First-principles data

According to r2SCAN, tetragonal Ni3Hf in No. 139 has a density of 11.67 g/cm3, an energy relative to competing phases of 44 meV/atom, an atomisation energy per atom of 5.54 eV/atom and a DOS at the Fermi level of 0.25 per eV per atom.
According to r2SCAN+rVV10, tetragonal GaCsGe4Se10 in No. 82 has a density of 3.64 g/cm3, an energy relative to competing phases of 25 meV/atom and an atomisation energy per atom of 3.43 eV/atom.
According to r2SCAN, CuInZrS3 in Cmcm has a density of 4.79 g/cm3, an energy relative to competing phases of 25 meV/atom and an atomisation energy per atom of 4.59 eV/atom.
At the r2SCAN+rVV10 level, AcWN3 in R3c shows a density of 11.19 g/cm3, an energy relative to competing phases of -105 meV/atom and an atomisation energy per atom of 6.60 eV/atom.
At the r2SCAN+U level, high-pressure orthorhombic WO2 shows a density of 10.94 g/cm3. Measurements on WO2 (P21/c) find a density of 10.8 g/cm³.
At the r2SCAN level, WO3 in Pmn21 shows a density of 6.36 g/cm3, an energy relative to competing phases of 8 meV/atom and an atomisation energy per atom of 6.43 eV/atom. Experiment gives WO3 (P21/c) a cohesive energy of 2439.8 kJ/mol (standard enthalpy of atomisation at 298 K). Experiment gives WO3 (γ, monoclinic, distorted ReO3 type, P21/c) a density of 7.21 g/cm³ (295 K).
At the r2SCAN level, tetragonal Ti3GeO8 in No. 91 shows a density of 4.27 g/cm3, an energy relative to competing phases of 32 meV/atom and an atomisation energy per atom of 6.31 eV/atom.
According to r2SCAN+U, trigonal WFeNaK3O8 in No. 156 has a density of 3.68 g/cm3 and an energy relative to competing phases of 60 meV/atom.
At the r2SCAN level, trigonal Cu19As2 in No. 147 shows a density of 9.00 g/cm3, an energy relative to competing phases of 24 meV/atom, an atomisation energy per atom of 3.77 eV/atom and a DOS at the Fermi level of 0.24 per eV per atom.
At the r2SCAN+rVV10 level, trigonal ThLi2I6 in No. 163 shows a density of 5.05 g/cm3, an energy relative to competing phases of 26 meV/atom and an atomisation energy per atom of 3.40 eV/atom.
According to r2SCAN, chalcopyrite CuGaSe2 in I-42d has a density of 5.55 g/cm3, an energy relative to competing phases of -43 meV/atom and an atomisation energy per atom of 3.52 eV/atom. In experiments on it, the density is 5.56 g/cm³ (chalcopyrite) and the cohesive energy is 3.456 eV per atom (heat of atomization).
According to r2SCAN+rVV10, trigonal Bi2BaTe2O12 in No. 147 has a density of 6.34 g/cm3, an energy relative to competing phases of 154 meV/atom and an atomisation energy per atom of 4.01 eV/atom.
At the r2SCAN level, orthorhombic NbLaO3 in No. 62 (spin-restricted) shows a density of 7.02 g/cm3, an atomisation energy per atom of 6.81 eV/atom and a DOS at the Fermi level of 0.509 per eV per atom.
According to r2SCAN, tetragonal Al2Sr3O6 in No. 139 has a density of 4.83 g/cm3, an energy relative to competing phases of 43 meV/atom and an atomisation energy per atom of 5.86 eV/atom.
At the r2SCAN level, trigonal Hf16N in No. 164 (spin-restricted) shows a density of 13.20 g/cm3, an atomisation energy per atom of 6.52 eV/atom and a DOS at the Fermi level of 0.555 per eV per atom.
At the r2SCAN level, tetragonal ordered TaIrGe0.5Si0.5 in No. 115 shows a density of 13.36 g/cm3, an energy relative to competing phases of 20 meV/atom and an atomisation energy per atom of 7.19 eV/atom.
At the r2SCAN level, MnCoSi4 in P4/mmm shows a density of 5.04 g/cm3, an energy relative to competing phases of 69 meV/atom, an atomisation energy per atom of 4.69 eV/atom and a DOS at the Fermi level of 0.19 per eV per atom.
At the r2SCAN+D4 level, monoclinic ZnPTeO5F in No. 4 shows a density of 4.89 g/cm3.
According to r2SCAN, cubic SnFeZr in No. 216 has a density of 7.15 g/cm3, an energy relative to competing phases of 183 meV/atom, an atomisation energy per atom of 4.73 eV/atom and a DOS at the Fermi level of 0.29 per eV per atom.
According to r2SCAN, orthorhombic ordered Cd0.5Zn0.5S in No. 33 has a density of 4.50 g/cm3 and an energy relative to competing phases of 6 meV/atom.
According to r2SCAN+U, tetragonal IrNiBa2O6 in No. 139 has a density of 7.87 g/cm3 and an energy relative to competing phases of 19 meV/atom.
At the r2SCAN level, tetragonal TiCaN2 in No. 129 shows a density of 3.58 g/cm3 and an atomisation energy per atom of 5.73 eV/atom.
At the r2SCAN level, Li2WReN4 in Pmma shows a density of 9.74 g/cm3, an energy relative to competing phases of 32 meV/atom, an atomisation energy per atom of 5.40 eV/atom and a DOS at the Fermi level of 0.20 per eV per atom.
At the r2SCAN level, rhombohedral Ga4Ru3Mn in No. 166 shows a density of 9.72 g/cm3, an energy relative to competing phases of 26 meV/atom, an atomisation energy per atom of 4.55 eV/atom and a DOS at the Fermi level of 0.29 per eV per atom.